First-principles data

- hydroxylated α-cristobalite SiO₂(101) with 4.9 single silanols per nm², reaction O-SiHMe2* + O3 → O-SiHMe(OOOMe)* (oxidant's insertion; following O-H* + SiH2Me2 → O-SiHMe2* + H2; the grafted Si is bonded to one O of the surface), 1.63 nm² cell: transition-state theory on r2SCAN+rVV10 (remark: not checked against measurements; a lower path may exist; a spin crossing wasn't calculated; one determinant describes ozone poorly; other bonds change too) log10 of the reaction rate per free site in s⁻¹ from the gas at 1 Torr and 100 °C -4.9, log10 of the reaction rate per free site in s⁻¹ from the gas at 1 Torr and 200 °C -3.4, log10 of the reaction rate per free site in s⁻¹ from the gas at 1 Torr and 300 °C -2.5, log10 of the reaction rate per free site in s⁻¹ from the gas at 1 Torr and 400 °C -1.7, lg(k/s⁻¹), adsorbed state → TS, at 100 °C 0.6, lg(k/s⁻¹), adsorbed state → TS, at 200 °C 2.9